mercury tantalum sulfide (HgTaS2) (space group P63/mmc), wavelength: 633, thickness: 10 by r2SCAN, from the optical spectrum -> conduction-electron plasma energy 3.10 eV
cadmium bismuth oxide (CdBi2O) (space group Pmna), wavelength: 633, thickness: 10 by r2SCAN, from the optical spectrum -> conduction-electron plasma energy 1.17 eV
Ba2Au3Zn (space group Fmmm) by r2SCAN, from the optical spectrum -> conduction-electron plasma energy 4.12 eV
cesium potassium gallium arsenide (Cs4K3GaAs2) (space group C2/m), wavelength: 555, thickness: 200 by r2SCAN, from the optical spectrum -> conduction-electron plasma energy 2.01 eV
Ta-W compound TaW3 (space group Fm-3m) by r2SCAN, from the optical spectrum -> conduction-electron plasma energy 7.05 eV
lanthanum gallium telluride (La4GaTe3) (space group P2/c) by r2SCAN, from the optical spectrum -> conduction-electron plasma energy 2.51 eV
WReB4 (space group Pmma), wavelength: 633, thickness: 10 by r2SCAN, from the optical spectrum -> conduction-electron plasma energy 5.47 eV
AcTe3 (space group Cmcm), wavelength: 633, thickness: 10 by r2SCAN+rVV10, from the optical spectrum -> conduction-electron plasma energy 5.71 eV
GeSb3Se6 (space group R3) by r2SCAN, from the optical spectrum -> conduction-electron plasma energy 1.70 eV
Ir-Pd-Pt compound IrPdPt (space group P-3m1) by r2SCAN+rVV10, from the optical spectrum -> conduction-electron plasma energy 7.05 eV
lithium barium yttrium telluride (Li2BaY4Te6) (space group R3m) by r2SCAN, from the optical spectrum -> conduction-electron plasma energy 2.90 eV
calcium lutetium zinc nitride (Ca2Lu3Zn2N5) (space group I4/mmm) by r2SCAN, from the optical spectrum -> conduction-electron plasma energy 3.21 eV